Simulation summary

SbAsTe3 (space group Pm), Pm order with 50% unlike pairs; GGA-PBEsol; ΔE vs. P21/m order: -0.183 meV per atom
ScBiS3 (space group P-1), P-1 order with 58% unlike pairs; HSE (remark: doubtful: it includes the strain energy of another functional's geometry); ΔE vs. P21/m order: 29.58 meV per atom
AgAuS (space group Ima2), P1 order with 50% unlike pairs; rev-vdW-DF2 (remark: doubtful: the cells may differ in a second way, such as a distortion that only some of them made, so their differences needn't come from the stated change); ΔE vs. P21/m order: 13.97 meV per atom
TeAsI (space group Pm), Pm order with 67% unlike pairs; HSE06+D3; ΔE vs. P21/m order: 159.1 meV per atom
Mo2SSe3 (space group Pmm2); rev-vdW-DF2; ΔE vs. P21/m order: 0.577 meV per atom
SnPTe3 (space group Pm), Pm order with 50% unlike pairs; PET-OMAD-S (machine-learned potential); ΔE vs. P21/m order: 11.25 meV per atom
AgNCO (space group Cm); r²SCAN (remark: doubtful: it includes the strain energy of another functional's geometry); ΔE vs. P21/m order: 35.75 meV per atom